amorphous SiO2 with 4.1 OH/nm², reaction C2H5O* + H2O → EtOH + OH* at a full inhibitor layer of ethanol (bound by EtOH + OH* → C2H5O* + H2O; 3.4 per nm²), lateral cell area 1.45 nm², under 10 Pa of gas / transition-state theory on rev-vdW-DF2//r2SCAN+rVV10 (remark: r2SCAN+rVV10 missed its lab check on layers' densities and losses; a lower path may exist; one patch of a glass that a learned potential made; the slab has a lower form) / lg(r_net / s⁻¹) per site, competing pathways excluded, T = 150 °C -10.6 / lg(r_net / s⁻¹) per site, competing pathways excluded, T = 250 °C -8.4 / lg(r_net / s⁻¹) per site, competing pathways excluded, T = 350 °C -6.9 / lg(r_net / s⁻¹) per site, competing pathways excluded, T = 450 °C -5.8
amorphous Si3N4 film surface with NH2 and NH site densities of 4.3 and 4.3 nm⁻², respectively, reaction N-[C3H7Cl2Si]* + MoO2Cl2 → N-MoOCl2(O[C3H7Cl2Si])* at a full inhibitor layer of trichloro(propyl)silane (bound by Si(nPr)Cl3 + H* → SiC3H7Cl2* + HCl; 2.6 per nm²), lateral cell area 1.16 nm², under 10 Pa of gas / transition-state theory on rev-vdW-DF2//r2SCAN+rVV10 (remark: not checked against measurements; its edge-sharing tetrahedra may be unusually reactive; one patch of a glass that a learned potential made; the product can fall back, so it assumes a further step that takes 1 s; the slab has a lower form; the top may be a constrained point on the way into the layer; with estimated vibrations) / lg(r_net / s⁻¹) per site, competing pathways excluded, T = 250 °C -19.6 / lg(r_net / s⁻¹) per site, competing pathways excluded, T = 400 °C -15.3 / lg(r_net / s⁻¹) per site, competing pathways excluded, T = 550 °C -13.7